Within r²SCAN, an H atom (neighbours Zn at 1.82 Å (which has 4 O); nearest O at 2.52 and 2.54 Å) with the most spin in its sphere at interstitial H (charge 0; as H on metal; nearest metals Zn at 1.8 Å, Ga at 2.7 Å, Zn at 2.8 Å, Ga at 3.1 Å and Ga at 3.2 Å) in amorphous InGaZnO4 (cooled at 3 K/ps) (remark: a learned potential made the glass; this form is never the stable one in HSE06) is found to have a net s spin on the atom (in its PAW sphere) of 0.302 electrons.